Within PET-MAD, by classical dynamics, Al8Re9Si10 (I4mm, tetragonal) (temperature: 1600) is found to have a mean linear thermal expansion from 300 K to 1600 K in dynamics under a universal potential of 8.7 10⁻⁶/K.